AuAl2 (Fm-3m) (fluorite-type structure, in shear on (001) along [100], other stresses relaxed) was studied in r2SCAN, where its ΔV/V_0 at shear strain γ = 1.4% equals 0.0 %, its ΔV/V_0 at shear strain γ = 3.5% equals 0.0 %, its ΔV/V_0 at shear strain γ = 7% equals -0.1 %, its ΔV/V_0 at shear strain γ = 10.5% equals -0.4 % and its ΔV/V_0 at shear strain γ = 14% equals -0.7 %.
An ordered alloy with C substituting for 1 of 16 Si atoms in Si (Fd-3m) (neutral Si15C cell of symmetry F-43m, in shear on (111) along [11-2], other stresses relaxed) was studied in r2SCAN, where its ΔV/V_0 at shear strain γ = 21% equals -1.8 %, its ΔV/V_0 at shear strain γ = 24.5% equals -2.5 %, its ΔV/V_0 at shear strain γ = 28% equals -3.3 %, its ΔV/V_0 at shear strain γ = 31.5% equals -4.2 % and its ΔV/V_0 at shear strain γ = 35% equals -5.3 %.
Within r2SCAN, W (Im-3m) (in shear on (110) along [1-10], other stresses relaxed) is found to have a ΔV/V_0 at shear strain γ = 1.4% of 0.0 %, a ΔV/V_0 at shear strain γ = 3.5% of 0.0 %, a ΔV/V_0 at shear strain γ = 7% of 0.2 %, a ΔV/V_0 at shear strain γ = 10.5% of 0.4 %, a ΔV/V_0 at shear strain γ = 14% of 0.7 % and a ΔV/V_0 at shear strain γ = 15.8% of 0.9 %.
RuAl (Pm-3m) (in shear on (110) along [001], other stresses relaxed) was studied in r2SCAN (remark: run without spin, though a magnetic state lies lower at the highest stress; past the first instability in r2SCAN), where its ΔV/V_0 at shear strain γ = 21% equals 2.6 %, its ΔV/V_0 at shear strain γ = 24.5% equals 3.4 % and its ΔV/V_0 at shear strain γ = 28% equals 4.2 %.
Ga2O3 (C2/m) (β-gallia-type structure, axes b < c < a, β = 104°, in shear on (100) along [010], other stresses relaxed) was studied in r2SCAN, where its ΔV/V_0 at shear strain γ = 1.4% equals 0.0 %, its ΔV/V_0 at shear strain γ = 3.5% equals 0.0 %, its ΔV/V_0 at shear strain γ = 7% equals 0.0 %, its ΔV/V_0 at shear strain γ = 10.5% equals 0.0 %, its ΔV/V_0 at shear strain γ = 12.2% equals 0.1 % and its ΔV/V_0 at shear strain γ = 14% equals 0.1 %.
Ta (Im-3m) (in shear on (112) along [-1-11], other stresses relaxed) was studied in r2SCAN (remark: past the first instability in r2SCAN), where its ΔV/V_0 at shear strain γ = 17.5% equals 0.8 %, its ΔV/V_0 at shear strain γ = 19.1% equals 0.9 %, its ΔV/V_0 at shear strain γ = 21% equals 1.1 % and its ΔV/V_0 at shear strain γ = 24.5% equals 1.4 %.
Within r2SCAN, Cu (Fm-3m) (in compression along [100], other stresses relaxed) is found to have a (V − V_0)/V_0 at 0.8% strain in compression of -0.1 %, a (V − V_0)/V_0 at 2% strain in compression of -0.3 %, a (V − V_0)/V_0 at 4% strain in compression of -0.4 %, a (V − V_0)/V_0 at 6% strain in compression of -0.5 %, a (V − V_0)/V_0 at 7% strain in compression of -0.5 % and a (V − V_0)/V_0 at 7.5% strain in compression of -0.5 %.
GaN (P6_3mc) (wurtzite structure, in shear on (11-22) along [-1-123], other stresses relaxed) was studied in r2SCAN, where its ΔV/V_0 at shear strain γ = 1.4% equals 0.0 %, its ΔV/V_0 at shear strain γ = 3.5% equals 0.0 %, its ΔV/V_0 at shear strain γ = 7% equals -0.1 %, its ΔV/V_0 at shear strain γ = 10.5% equals -0.2 %, its ΔV/V_0 at shear strain γ = 14% equals -0.4 % and its ΔV/V_0 at shear strain γ = 17.5% equals -0.7 %.